Calculated properties

Al2O3/GaN(0001) stack, Al atom (bonded to 4 O at 1.76 to 1.81 Å; 2.3 Å from the defect's centre; 4.7 Å into the amorphous Al2O3 from the interface at the Ga face (0001) of GaN) at interstitial H (charge +1; 2.6 Å into the amorphous Al2O3 from the interface at the Ga face (0001) of GaN) in a stack; HSE06 (remark: one small model of the interface; the glass has partly ordered); q_Al (IAO, ground state): 1.37 e